Calculated properties

compound & space group & case & method & remark & highest stable defect charge state [e] & lowest stable charge state q [e] \\
\hline
rutile tin dioxide & No. 136 & Br_O & HSE & a further charge may be stable; this method missed its lab check & 1 & 0.00 \\